DFT results

Compound	Space group	Case	Functional	Calculated VBM–CBM gap [eV]	lab value
D022 TaAl₃	I4/mmm	-1.5% biaxial strain in the (100) plane	HSE	0.00	unstrained TaAl3 (I4/mmm): band gap 0 eV (metallic, no gap)
Sr2NbO4	I4/mmm	+1% uniaxial strain along [110]	HSE	0.00	-